With r2SCAN+rVV10, we obtain for Li2 Mo1 S4 [#121] a net Bader charge of sulfur of -0.84 e.